DFT results

Within LAK on r²SCAN geometries, a Zn atom (bonded to 4 O at 1.91 to 2.08 Å) (the higher in coupling of 2 such) in a-InZnO (In:Zn = 1:2) (melt-quench model no. 2, without defects) (remark: such values missed their lab check; a learned potential made the glass) is found to have a ⁶⁷Zn C_Q of 23.0 MHz. The etch step (*Si)2(*SiH)SiF + H2O2(g) → (*Si)2SiF(OH) + *SiH(OH) (H2O2 breaking the Si-Si dimer bond) on H-terminated Si(100)-(2×1), one H per dimer atom (in-plane supercell area: 1.18 nm2) was studied in RPBE//r²SCAN+rVV10 (remark: not checked against measurements), where its adsorption energy E_ads prior to reaction, with negative values for exothermic adsorption equals 0.03 eV and its ΔE_rxn (separated reactants → product, most favourable site found) equals -4.50 eV. Within LDA, lanthanum and niobium co-doped tetragonal-phase HfO2 (P42/nmc), at 3.12% and 3.12% of cation sites, respectively (cell and ions relaxed to zero stress, single Hf30LaNbO64 SQS cell) (remark: not checked against measurements; the tetragonal cell is distorted, and is tetragonal only on average) is found to have a shortest axis of the pseudocubic unit cell of 5.027 Å, an intermediate pseudocubic lattice parameter of 5.047 Å and a length of the longest pseudocubic cell edge of 5.151 Å. A C atom (in C2H5; bonded to 2 H and C, and to Si of the surface; one of 2 alike) of reacted GaEt3 (split into C2H5Ga (on Ni) and 2 × C2H5 (on Si)) on bare NiSi(010), in the setting Pnma, whose b is the shortest axis (coverage 0.89 per nm²) was studied in r²SCAN+rVV10 (remark: the thin slab distorts; the surface is metastable, as it has a lower form; other products may be lower), where its r(C-H) equals 1.10 Å, its interatomic distance between bonded C atoms equals 1.53 Å, its C–Si bond length to the surface equals 1.91 Å and its z coordinate relative to the highest non-hydrogen atom of the slab without adsorbate equals 2.0 Å.